rhombohedral CrAgSe₂ (space group R3m) / r2SCAN and HSE06 / static k value 21.4
tetragonal AgKO (space group I4/mmm) / DFT (r2SCAN) / static k value 5.9